{"compound": "V_O–2H complex near the interface of m-HfO2(001) on a-SiO2", "system": "1.5 Å into the monoclinic HfO2 from interface 1", "method": "DFT-r2SCAN", "remark": "one site in one model; one charge is only metastable; the same calculation in HSE06 missed its lab check", "height of the -1/-2 charge-state transition level above the valence band maximum of monoclinic HfO2 [eV]": 4.67}